{"compound": "rock-salt HgTe", "method": "MS2", "DOS within ~0.2 eV of EF [states/eV per atom]": 0.584, "avg. Fermi velocity vF [10⁵ m/s]": 7.930}
{"compound": "In2KCP", "space_group": "P4mm", "method": "DFT (PBEsol)", "remark": "doubtful", "DOS within ~0.2 eV of EF [states/eV per atom]": 0.171}
{"compound": "AlB2-type HfB2", "space_group": "P6/mmm", "method": "DFT (PBEsol)", "DOS within ~0.2 eV of EF [states/eV per atom]": 0.099, "Drude ħω_p (rms average over x, y and z) [eV]": 4.756, "bare in-plane plasma frequency ωp,ab [eV]": 4.831, "ωp ∥ c [eV]": 4.604, "direction-averaged ρλ [10⁻¹⁶ Ω m²]": 21.49, "in-plane ρλ product [10⁻¹⁶ Ω m²]": 20.87}
{"compound": "CuNiWTi", "space_group": "P4mm", "method": "LDA (VWN)", "DOS within ~0.2 eV of EF [states/eV per atom]": 0.757, "avg. Fermi velocity vF [10⁵ m/s]": 2.579}
{"compound": "Mo2TiZrSi4", "space_group": "Pmm2", "system": "under uniaxial strain of +2% in the [001] direction", "method": "DFT (PBE)", "DOS within ~0.2 eV of EF [states/eV per atom]": 0.612, "E_strain [meV per atom]": 2.466, "uniaxial stress σ (positive in tension) [GPa]": 2.338}
{"compound": "orthorhombic NiGe", "space_group": "Pnma", "method": "WC", "DOS within ~0.2 eV of EF [states/eV per atom]": 0.330}
{"compound": "MoReS2Te2", "space_group": "P-6m2", "method": "DFT-LDA", "DOS within ~0.2 eV of EF [states/eV per atom]": 0.377}
{"compound": "rutile WO2", "method": "optB88-vdW", "DOS within ~0.2 eV of EF [states/eV per atom]": 0.306}
{"compound": "NiPtGe2", "space_group": "Pmn21", "method": "DFT-LDA", "DOS within ~0.2 eV of EF [states/eV per atom]": 0.306}
{"compound": "Pb4Sb2O", "space_group": "I4/mmm", "method": "DFT (PBEsol)", "remark": "doubtful", "DOS within ~0.2 eV of EF [states/eV per atom]": 0.143}
{"compound": "LaLuTe6", "system": "isolated sheet", "method": "DFT (PBE)", "remark": "doubtful", "DOS within ~0.2 eV of EF [states/eV per atom]": 0.258}
{"compound": "SnZrSe4", "space_group": "Cmmm", "system": "pressurized to 4.5 GPa", "method": "r2SCAN meta-GGA", "DOS within ~0.2 eV of EF [states/eV per atom]": 0.126}
{"compound": "ordered W0.5Mo0.5Si2", "space_group": "P4/mmm", "system": "under uniaxial strain of -1% in the [110] direction", "method": "DFT (PBE)", "DOS within ~0.2 eV of EF [states/eV per atom]": 0.086}
{"compound": "Sb2MnFeO6", "space_group": "R3", "system": "+3% [0001] uniaxial strain, lateral dimensions fixed", "method": "DFT (PBEsol)", "DOS within ~0.2 eV of EF [states/eV per atom]": 0.318, "spin polarisation in the vicinity of the Fermi level [%]": -100, "maximum site-projected spin moment [μ_B]": 3.655, "E_strain [meV per atom]": 2.341, "uniaxial stress σ (positive in tension) [GPa]": 2.484}
{"compound": "Ni6GeSi2", "space_group": "P31m", "system": "at the lattice parameters of Pd6GeSi2", "method": "DFT (PBEsol)", "remark": "doubtful", "DOS within ~0.2 eV of EF [states/eV per atom]": 0.361}
{"compound": "ordered In0.5Ga0.5", "space_group": "Pm-3m", "method": "DFT-LDA", "DOS within ~0.2 eV of EF [states/eV per atom]": 0.396}